crystal & system & functional & remark & log10 of the uptake rate on W(110) over that on Si3N4 (150 °C) & log10 of the uptake rate on W(110) over that on Si3N4 (250 °C) & log10 of the uptake rate on W(110) over that on Si3N4 (350 °C) \\
\hline
bare W(110) versus amorphous Si₃N₄ with 4.3 NH₂ and 4.3 NH per nm² & initial uptake of tetrakis(dimethylamido)hafnium after the inhibitor C6H6 (100 Pa; a layer with a one-molecule gap in each cell wherever it stays), precursor pressure at the surface 10 Pa & transition-state theory on rev-vdW-DF2//r²SCAN+rVV10 (no better than guessing on published processes) & this method missed its lab check on sticking probabilities; first steps on ideal surfaces, not a film's selectivity; one patch of a glass that a learned potential made; the slab has a lower form; this approach missed its lab check on selectivity; uptake on W(110) is rough & -1.4 & -1.1 & -1.0 \\